{"formula": "orthorhombic Si₃As₂Se₃", "sg": "Cmc2₁, No. 36", "xc": "r2SCAN+rVV10", "computed minimum vertical gap between the valence and conduction bands [eV]": 1.67}
{"formula": "Ag2ZnSnS3", "sg": "C2", "xc": "r2SCAN+rVV10", "density ρ [g cm⁻³]": 5.55, "E_hull (compound itself excluded from the hull) [meV/atom]": 49, "energy of cohesion [eV/atom]": 3.41}
{"formula": "(CH4ON2)2(As4O6)", "sg": "P-4m2", "xc": "HSE06+D3", "computed VBM–CBM gap [eV]": 5.07}
{"formula": "monoclinic Tl₂CaO₂", "sg": "Cm, No. 8", "case": "spin polarization neglected", "xc": "r²SCAN", "average volume per atom [A^3/atom]": 18.3}
{"formula": "Mn3C6N8S3", "sg": "P-6", "xc": "r2SCAN+rVV10", "net magnetization after relaxing the spin orientations [T]": 0.00, "net magnetization per magnetic atom after relaxation of the spin directions [Bohr magnetons]": 0.00}
{"formula": "bixbyite In₂O₃", "sg": "Ia3̄, No. 206", "xc": "r2SCANh", "magnetic moment [μ_B/atom]": 0.00}
{"formula": "orthorhombic Ba₃ZnP₃", "sg": "Cmce, No. 64", "case": "spin polarization neglected", "xc": "r²SCAN", "average volume per atom [A^3/atom]": 30.6}
{"formula": "trigonal Mn₂RhO₆", "sg": "P3̄1m, No. 162", "xc": "r²SCAN", "remark": "the magnetic order is undecided", "maximum atomic magnetic moment μ_max [Bohr magnetons]": 2.35, "Js [T]": 0.00, "abs(P(EF)) [%]": 0.00, "magnetic energy difference ΔE = E_other − EFM (lowest-energy other order) [meV per magnetic atom]": -28.9}